compound; symmetry; functional; lightness (L*); CIELAB a*; CIELAB yellow-blue coordinate b*; chroma C*
Ti5Tc4Cu; P4/mmm; r2SCAN meta-GGA; 79; 0.00; -2; 2
Ag6Sn; R-3m; r2SCAN meta-GGA; 84; 4; 3; 5
BaAg2GaTe4; I-42m; r²SCAN+rVV10; 60; -1; -7; 7
YScPd2Al4; Amm2; r2SCAN meta-GGA; 79; -1; 4; 5
Zr3SnC; Cmcm; r2SCAN meta-GGA; 72; 3; -2; 4
Y4RhTe2Se; P2/m; r²SCAN+rVV10; 64; -3; -3; 4
Ti2GeN; R-3m; r2SCAN meta-GGA; 79; -3; 5; 6
ScHf3Pt12; P4/mmm; r2SCAN meta-GGA; 79; 5; -3; 6